## Cd₄HgS₄Se in Imm2
PET-MAD-S 1.6 (machine-learned potential) results
formation energy: -0.70 eV atom⁻¹

## Ru₇Ir₃ in P-6m2
BLYP results
formation energy: 0.00 eV atom⁻¹

## YScPd₂ in P4/mmm
DFT-r2SCAN results
formation energy: -0.91 eV atom⁻¹

## Pb₄Cd₂Te₃Se₃ in C2
WC results
remark: doubtful: it includes the strain energy of another functional's geometry
formation energy: -0.39 eV atom⁻¹

## MgLu₂TiO₆ in P2₁/c
SevenNet-l3i5 (machine-learned potential) results
formation energy: -3.32 eV atom⁻¹

## MgSc₂Au in P4/mmm
PET-MAD-S 1.6 (machine-learned potential) results
formation energy: -0.46 eV atom⁻¹

## ZrRhGa in P-62m
PET-OMat-S (machine-learned potential) results
formation energy: -0.83 eV atom⁻¹

## MoNi₂Al in P4/mmm
MACE-MPA-0 (machine-learned potential) results
formation energy: -0.32 eV atom⁻¹